Formula	Symmetry	Method	Longitudinal sound velocity vl (polycrystalline) [km s⁻¹]	Transverse elastic wave velocity in the polycrystal [km s⁻¹]	Debye temperature derived from elastic moduli [K]
Sn2SiN4	Imma	PET-OMAD-S+D3(BJ) (machine-learned potential)	7.660	4.510	663.6